Computed values

| Crystal | System | Functional | Remark | Result |
|---|---|---|---|---|
| HI on the Al/Cu-terminated η2-CuAl(001) surface, with a the longest and b the shortest cell axis | - | optB88-vdW//rev-vdW-DF2 | the same calculation in rev-vdW-DF2 missed its lab check; some starts fell apart, so it may be short-lived | chemisorption or physisorption energy (negative if bound) -0.42 eV |
| O2 adsorbed on Ru(10-15) precovered with 1.2 dmpd per nm² | 1.69 nm² cell, dmpd: 2,4-dimethylpentadienyl | RPBE//rev-vdW-DF2 | the same calculation in rev-vdW-DF2 missed its lab check on clean surfaces; an adsorbed state may be short-lived; it may split as it lands | chemisorption or physisorption energy (negative if bound) -2.32 eV |
| SiH3N(CH3)2 adsorbed on Ru/Si-terminated CsCl-type RuSi(110) precovered with 6.2 CO per nm² | 0.97 nm² surface supercell | r²SCAN+rVV10//rev-vdW-DF2 | the same calculation in rev-vdW-DF2 missed its lab check on clean surfaces; the surface itself rearranges; an adsorbed state may be short-lived | chemisorption or physisorption energy (negative if bound) -1.71 eV |
| AlH3(N(CH3)3) adsorbed on Al-terminated Al3Ta(110) precovered with 17.2 Al per nm² | 1.4 nm² cell | optB88-vdW//rev-vdW-DF2 | the same calculation in rev-vdW-DF2 missed its lab check on clean surfaces | chemisorption or physisorption energy (negative if bound) -0.74 eV; change in E_ads with respect to the pristine surface (positive = less strongly bound) 0.79 eV |
| B2H6 adsorbed on bare Cu2O(111) | coverage 0.81 per nm², intact | HSE06-D3//r²SCAN+rVV10 | not checked against measurements; at best metastable, as a reacted form is lower in r2SCAN+rVV10 | E_slab+ads − E_slab − E_ads,free -0.89 eV |
| RuH2(PF3)4 adsorbed on Al-terminated RuAl(100) precovered with 4.3 C2H5 per nm² | 1.61 nm² cell | RPBE//rev-vdW-DF2 | the same calculation in rev-vdW-DF2 missed its lab check on clean surfaces; an adsorbed state may be short-lived; only a state on top of the layer, and a chemisorbed one may have been missed | chemisorption or physisorption energy (negative if bound) 0.33 eV |
| chd adsorbed on Rh(100) | chd: 1,3-cyclohexadiene | r²SCAN+rVV10//rev-vdW-DF2 | the same calculation in rev-vdW-DF2 missed its lab check | chemisorption or physisorption energy (negative if bound) -3.12 eV; formation energy referenced to gas-phase CH₄ and H₂ 4.28 eV |
| SF₆ on the fully Si–Cl terminated Si(111) surface | not dissociated, surface concentration 0.87E14 cm-2 | RPBE-D3//r²SCAN+rVV10 | not checked against measurements | E_slab+ads − E_slab − E_ads,free -0.14 eV |